Simulation summary

* Ti₃AlO (110) (#63), 11.6 Å thick film: HSEsol DOS near EF (about ±0.2 eV) 0.506 states/eV per atom
* YbAu₂Si₂ (100) (#139), 8.5 Å thick film: r2SCAN meta-GGA (remark: doubtful) DOS near EF (about ±0.2 eV) 1.182 states/eV per atom
* Y3Pt2Ni, (110) film, about 12 Å thick ({110} on the underlying cubic axes): HSE03 DOS near EF (about ±0.2 eV) 0.526 states/eV per atom
* Ti2PtCuAl2 (P-6m2), (11-20) surface, 6.5 Å film: r2SCAN meta-GGA DOS near EF (about ±0.2 eV) 0.971 states/eV per atom
* ZrIrAs (112̄0) (#187), 6.5 Å thick film: DFT (PBEsol) DOS near EF (about ±0.2 eV) 0.644 states/eV per atom
* Y₆BiSe₅ (010) (#12), 12.3 Å thick film: r2SCAN meta-GGA DOS near EF (about ±0.2 eV) 0.428 states/eV per atom
* titanium diselenide (#194), ultrathin sheet, 1-layer slab: r2SCAN+rVV10 DOS near EF (about ±0.2 eV) 0.274 states/eV per atom
* FeRhPdZn (110) (#216), 6.3 Å thick film: HISS DOS near EF (about ±0.2 eV) 0.200 states/eV per atom, degree of spin polarisation around EF 7.32 %, largest single-site spin moment (m_max) 3.708 μ_B
* MoCu₄ (110) (#139), 7.2 Å thick film: DFT-LDA DOS near EF (about ±0.2 eV) 0.590 states/eV per atom
* Au4Cu2Zn3 (C2/m): HISS DOS near EF (about ±0.2 eV) 0.221 states/eV per atom
* Rh₂Ge, (100) thin film, ~11 Å thick, outermost Rh replaced by Ir: optB86b-vdW DOS near EF (about ±0.2 eV) 0.893 states/eV per atom
* TiTa (100) (#129), 4.9 Å thick film: DFT (PBEsol) DOS near EF (about ±0.2 eV) 1.300 states/eV per atom
* Pt3Cu (P4/mmm): DFT (PBEsol) DOS near EF (about ±0.2 eV) 1.432 states/eV per atom, mean magnitude of the group velocity on the Fermi surface 3.305 10⁵ m/s
* Y₅CS₅ (010) (#12), 8.1 Å thick film: DFT-LDA DOS near EF (about ±0.2 eV) 0.315 states/eV per atom
* Co₂PtNi₃Al₆, (100) thin film, ~12 Å thick ({102} of the parent tetragonal lattice), outermost Co replaced by Cu: HSE06 hybrid DFT DOS near EF (about ±0.2 eV) 0.257 states/eV per atom, degree of spin polarisation around EF 12.51 %, largest single-site spin moment (m_max) 1.360 μ_B
* Ni3AgSn2Sb (Cm), (010) surface, 10.3 Å film: r2SCAN meta-GGA DOS near EF (about ±0.2 eV) 0.603 states/eV per atom